First-principles data

compound; symmetry; system; functional; cell volume per atom [Å3/atom]
Pb4HgTe5; I4/mmm; +1% biaxial strain in the (001) plane; DFT (PBEsol); 33